Simulation summary

[r2SCAN ΔSCF on r2SCAN+rVV10 geometries] α-Al2O3(0001) after hydroxylation, with 5.1 OH/nm² in terminal and 5.1 OH/nm² in bridging positions, surface Al atom (bonded to 3 O, and to Cl of the adsorbate; 1.7 Å below the adsorbate-free surface's top heavy atom) beside reacted SiMe3Cl (split into C3H9Si (on O) and Cl (on Al)), areal coverage of 0.73 per square nanometer (remark: its lab check passed, but had no case like this; its calibration, in a metal, may not carry over; other products may be lower): BE(Al 2p3/2) relative to E_vac of the surface prior to adsorption (single-line experimental calibration) = 80.10 eV